First-principles data

When orthorhombic PtV2Si2 [Immm] (on the lattice of V2NiSi2) is calculated with DFT-r2SCAN, the ⟨dNN⟩ is 2.310 Å and the average of the 4 shortest interatomic distances from the Pt site is 2.253 Å.

We ran DFT-PBEsol on AgSn2P3 [Cc] (on the lattice of AgSn2As3) and found that its ⟨dNN⟩ is 2.559 Å and its average of the 4 shortest interatomic distances from the P site is 2.611 Å.

We ran DFT-r2SCAN on Ga2PSb [R3m] (+2.4% uniaxial strain along [0001], other dimensions held) and found that its ⟨dNN⟩ is 2.461 Å, its shortest center-to-vertex distance in the Sb coordination polyhedron is 2.586 Å and its largest Sb–ligand distance in the first coordination shell is 2.699 Å.

When Sn2SeS3 [R-3m] (+2.4% biaxial strain in the (0001) plane, other dimensions held) is calculated with DFT-r2SCAN, the ⟨dNN⟩ is 2.619 Å, the shortest center-to-vertex distance in the Sn coordination polyhedron is 2.592 Å and the largest Sn–ligand distance in the first coordination shell is 2.730 Å.

We ran DFT-r2SCAN on Sc4SnO8 [C2/m] (on the lattice of Ga4SnO8) and found that its ⟨dNN⟩ is 1.987 Å and its average first-shell bond length around the Sc site is 2.063 Å.

When cubic Co4NiCu [F-43m] (on the lattice of TiNiCo4) is calculated with DFT-r2SCAN, the ⟨dNN⟩ is 2.451 Å and the average of the 16 shortest interatomic distances from the Cu site is 2.752 Å.

We ran DFT-HSE06 on orthorhombic Na2RbP [Pmmn] (on the lattice of CsNa2P) and found that its ⟨dNN⟩ is 3.147 Å and its average of the 16 shortest interatomic distances from the Rb site is 4.047 Å.

When rhombohedral AlGaIn3Sb5 [R3m] (+3% shear strain between [0001] and [1-100]) is calculated with DFT-r2SCAN, the ⟨dNN⟩ is 2.730 Å, the shortest center-to-vertex distance in the Sb coordination polyhedron is 2.658 Å and the largest Sb–ligand distance in the first coordination shell is 2.841 Å.